Simulation summary

Crystal; Space group; System; Method; Remark; Result
Ti5Ta3C4; Cm; neutral C vacancy (next to 1 Ta and 5 Ti), 24-atom cell; mBEEF; -; DOS near E_F (about ±0.4 eV) 0.704 states/eV per atom
ScZrPtPd; F4̄3m; -; HSE06; -; computed band gap E_g 0.00 eV
La₈Ir₃; R3̄; -; mTASK; -; computed band gap E_g 0.00 eV
Sr₂ZnGa₃Al₄; P4̄m2; substitutional Cd impurity at the Ga site (4-fold site), 1 in every 12 substituted; r²SCAN; -; DOS near E_F (about ±0.4 eV) 0.241 states/eV per atom
MnI₂O₆; P2₁; substitutional N impurity at the O site (site 6 of 6), doped with 8.33% nitrogen; r²SCAN; not the ground state; "lattice constant a 5.534 Å; cell length c 9.504 Å"
ferropseudobrookite (FeTi₂O₅); -; (001) surface plane, thickness t = 20.0 Å; HISS; -; computed band gap E_g 3.02 eV
Ir; -; (0001) film, about 13 Å thick, with Ru for the outermost Ir; GGA-PBEsol; -; DOS near E_F (about ±0.2 eV) 1.117 states/eV per atom
KNa₂P; Pmmn; neutral He interstitial, 32 atoms/cell; HSE06; -; "computed widest DOS gap near the Fermi level E_F 0.959 eV; computed gap between the highest occupied and lowest unoccupied levels 0.959 eV"
Mo₃W₅Cr; Imm2; -; r²SCAN; -; mean interatomic distance between tungsten and its 8 nearest neighbouring atoms 2.716 Å
Ga₃PAsSb; Cmc2₁; -; SevenNet-0 (machine-learned potential); -; K_0 55 GPa
ZrAuNi₄; F4̄3m; -; r²SCAN; doubtful: the average over energy may be far from the value at the Fermi level itself, and can even change the other way; DOS near E_F (about ±0.4 eV) 0.678 states/eV per atom
Sc₂IrCu; P4/mmm; neutral Ir-on-Cu antisite, 32 atoms/cell; SOGGA; -; DOS near E_F (about ±0.4 eV) 0.568 states/eV per atom
SrCaAu₂Zn₂ (112̄0) surface; P3̄m1; thickness t = 9.0 Å; r²SCAN; -; DOS near E_F (about ±0.2 eV) 0.524 states/eV per atom
CsB3H3; Fm-3m; Al substituting for B, 1 in 24; MACE-MPA-0 (machine-learned potential); -; energy of substitution 2.29 eV
Ni3Ge2; Pmma; -; GGA-PBEsol; -; "DOS near E_F (about ±0.2 eV) 0.512 states/eV per atom; isotropic shear modulus μ (Hill approximation) 83.65 GPa; aggregate Young's modulus Y (VRH) 217.3 GPa; Poisson's ratio from the Hill-averaged bulk and shear moduli 0.299; polycrystalline P-wave velocity 5.822 km/s; shear sound speed (polycrystalline) 3.118 km/s"
Sn4GeSe10; C2/m; sheet, 2 layers; r²SCAN+D3(BJ)-ATM; -; ionization potential (IP) 6.21 eV